Calculated properties

## Pt5InAs (P4/mmm)
PBE results
theoretical density: 16.42 g/cm³
E_coh: 5.04 eV atom⁻¹
DOS at the Fermi level: 0.15 per eV per atom

## CaO₂ (C2/c)
r2SCAN results
theoretical density: 3.24 g/cm³
energy relative to competing phases: -5 meV/atom
E_coh: 4.75 eV atom⁻¹
lab value: CaO2 (I4/mmm): density 3.23 g/cm³

## FeRu₄Si₃ (I4₁/amd)
r2SCAN+rVV10 results
theoretical density: 9.12 g/cm³
E_coh: 6.34 eV atom⁻¹
DOS at the Fermi level: 0.21 per eV per atom

## Cs₂SiAs₂ (Ibam)
r2SCAN results
theoretical density: 4.08 g/cm³
energy relative to competing phases: -111 meV/atom
E_coh: 2.96 eV atom⁻¹

## V₂O₅ (Cmcm)
r2SCAN+rVV10 results
theoretical density: 3.09 g/cm³
E_coh: 5.89 eV atom⁻¹
lab value: V2O5 (orthorhombic, Pmmn): cohesive energy 3802 kJ/mol (atomization energy at 0 K); V2O5 (shcherbinaite, Pmmn): density 3.36 g/cm³ (synthetic)

## CsNaCrF₆ (F-43m)
r2SCAN+U results
theoretical density: 3.49 g/cm³
energy relative to competing phases: 45 meV/atom

## Sc₅Rh (Cmcm)
PBE results
theoretical density: 4.05 g/cm³
E_coh: 4.70 eV atom⁻¹
DOS at the Fermi level: 1.37 per eV per atom

## Sc₂Pt₂Sn (Immm)
r2SCAN results
theoretical density: 10.24 g/cm³
energy relative to competing phases: 133 meV/atom
E_coh: 5.59 eV atom⁻¹
DOS at the Fermi level: 0.51 per eV per atom

## EuMg₂In₅ (P4/mmm)
PBE results
theoretical density: 6.35 g/cm³
energy relative to competing phases: 12 meV/atom
E_coh: 2.31 eV atom⁻¹
DOS at the Fermi level: 0.57 per eV per atom

## FeIr (Pm-3m)
r2SCAN results
theoretical density: 15.41 g/cm³
E_coh: 6.09 eV atom⁻¹
DOS at the Fermi level: 0.24 per eV per atom

## Ra₂FePdO₆ (R3m)
r2SCAN+U results
theoretical density: 8.32 g/cm³
energy relative to competing phases: 13 meV/atom

## LiPbF₃ (Pnma)
r2SCAN+rVV10 results
theoretical density: 7.61 g/cm³
energy relative to competing phases: 5 meV/atom
E_coh: 4.31 eV atom⁻¹

## K2NiF4-type Rb₂NiF₄
r2SCAN+rVV10 results
theoretical density: 4.54 g/cm³
energy relative to competing phases: -11 meV/atom
E_coh: 4.20 eV atom⁻¹

## Li₂Sn₅ (P4/mbm)
PBE results
theoretical density: 5.96 g/cm³
energy relative to competing phases: 4 meV/atom
E_coh: 2.91 eV atom⁻¹
DOS at the Fermi level: 0.41 per eV per atom

## NbNi6Sb (Pmm2)
r2SCAN results
theoretical density: 9.59 g/cm³
energy relative to competing phases: 58 meV/atom
E_coh: 4.76 eV atom⁻¹
DOS at the Fermi level: 0.68 per eV per atom

## SbSI (R3)
r2SCAN results
theoretical density: 3.97 g/cm³
E_coh: 2.59 eV atom⁻¹
lab value: SbSI (phase not stated): density 5250 kg/m³ (273 K)